Task: estimate the GGA-PBEsol result for the Rh_Co defect (site 2 of 2) in LaYCo4 (space group #47) (substituted fraction x = 1/16).
Answer: a-axis lattice constant 3.857 Å, lattice constant b 4.077 Å, unit-cell edge length c 6.708 Å, ⟨d⟩ from the doped site to its 3 NNs 2.375 Å and relative change in mean atomic volume 1.130 %

Task: estimate the HSE result for a (11-20)-oriented surface of hexagonal delafossite YCuO2 (film thickness 3.5 Å).
Answer: average distance from each atom to its closest neighbor 1.876 Å, slab thickness between the outermost nuclei 2.007 Å and separation of the closest pair of atoms 1.798 Å